With DFT (PBEsol), we obtain for AlY2LaO6 (Cmc21) an E_mix (ref. La3AlO6 and Y3AlO6, both Cmc21) of 7.618 meV atom⁻¹.